First-principles data

According to HISS, MoNi in P4/nmm has a density of states within about 0.2 eV of the Fermi level of 0.766 states/eV per atom and a mean Fermi velocity of 2.707 10⁵ m/s.
At the rVV10 level, VSeCl in C2/m shows a formation energy of -1.01 eV/atom.
At the PET-OMAD-S (machine-learned potential) level, Ti4ZnInC2 in P-6m2 shows a volume of 14.0 Å³/atom.
According to DFT (r2SCAN), Ga4AlN5 in I-4m2 has a formation energy of -0.84 eV/atom.
At the EAM (force field) level, W2Co3Al in Cmmm (-3.6% biaxial strain in the (001) plane, other dimensions held) shows a lowest optical phonon at the zone centre (negative if imaginary) of 58.27 cm⁻¹.
According to DFT-PBEsol, Zn6SeTe5 in Pmm2 has a lowest optical phonon at the zone centre (negative if imaginary) of 37.80 cm⁻¹.
At the MACE-MPA-0 (machine-learned potential) level, RuRh2Pt in P4/mmm shows a bulk modulus of 291 GPa.
According to RPA@r²SCAN, SrMgO4 in C2 has a formation energy of -1.92 eV/atom.
According to SevenNet-l3i5 (machine-learned potential), NbRu3 in P63/mmc has a volume of 15.0 Å³/atom.
According to PET-OMAD-S (machine-learned potential), HfAgGa2 in P4/mmm has a volume of 16.9 Å³/atom.
At the SevenNet-0+D3(BJ) (machine-learned potential) level, KRb3Sr4Bi4 in I4mm (+2.4% biaxial strain in the (001) plane) (remark: doubtful: it relaxed to a cell whose proportions differ from the given one's by over 8%) shows an energy relative to the unstrained cell of 4.442 meV/atom and a mean in-plane stress, positive in tension of 0.637 GPa.
At the MACE-MPA-0 (machine-learned potential) level, ScZn3 in Pm-3m shows a formation energy of -0.27 eV/atom.
At the DFT (r2SCAN) level, CrMn2Ni in Fm-3m (remark: doubtful) shows a formation energy of 0.22 eV/atom.
At the DFT-PBEsol level, Hf2RhZn in P4/mmm shows a bulk modulus of 154 GPa.
According to DFT (r2SCAN), Cd2HgZnSe3S in Pmm2 has a computed band gap of 0.65 eV.
At the DFT-PBEsol level, Ba4CaSe5 in I4/mmm shows an elastic Debye temperature of 226.1 K.